Computed values

Within HSE06, In3 O6 Sc1 (No. 206) is found to have a net spin moment of 0.00 Bohr magnetons per atom.

Ba4 K1 O4 (No. 87) was studied in r2SCAN (remark: the magnetic order is undecided), where its net spin moment equals 0.11 Bohr magnetons per atom.

Cs2 Pd1 Sb2 (No. 63) was studied in r²SCAN+rVV10, where its net spin moment equals 0.00 Bohr magnetons per atom.

Co1 Ga1 Pt1 Sc1 (No. 216) was studied in r2SCAN, where its net spin moment equals 0.00 Bohr magnetons per atom.

As measured, Fe2O3 (R-3c) has a saturation moment per atom of 0.002 μB (α (hematite), in a saturating field, along perpendicular to [111], weak ferromagnetic moment of canted antiferromagnet). alpha-diiron trioxide was studied in PBEsol (remark: the magnetic order is undecided), where its net spin moment equals 0.00 Bohr magnetons per atom.

Ba1 Ca1 O4 (No. 14) was studied in r2SCAN, where its net spin moment equals 0.00 Bohr magnetons per atom.

Within r2SCAN, P2 S1 Se1 Si2 Ta1 (No. 62) is found to have a net spin moment of 0.00 Bohr magnetons per atom.

Within r2SCAN, Ca2(O2)(OH)2 (R-3m) is found to have a net spin moment of 0.00 Bohr magnetons per atom.

Within r2SCAN, Au6 Bi4 Fe1 Hg1 Sb12 (No. 148) is found to have a net spin moment of 0.00 Bohr magnetons per atom.

B24 Ga8 Hf24 In7 (No. 150) was studied in r2SCAN, where its net spin moment equals 0.00 Bohr magnetons per atom.

Within r2SCAN, Ge3 O12 Sn4 Ti1 (No. 148) is found to have a net spin moment of 0.00 Bohr magnetons per atom.

Within r²SCAN+rVV10, P2 Sr2 Zn1 (No. 36) is found to have a net spin moment of 0.00 Bohr magnetons per atom.

Within r²SCAN+rVV10, Ir1 Ru1 S2 Sb1 Te1 (No. 4) is found to have a net spin moment of 0.00 Bohr magnetons per atom.

Li3La3Sb4 (I-43d) was studied in r²SCAN+rVV10, where its net spin moment equals 0.00 Bohr magnetons per atom.

Fe1 Ir1 Mg1 (No. 129) was studied in r2SCAN (remark: the magnetic order is undecided), where its net spin moment equals 1.16 Bohr magnetons per atom.

Bi3 Ca5 (No. 193) was studied in r²SCAN+rVV10, where its net spin moment equals 0.12 Bohr magnetons per atom.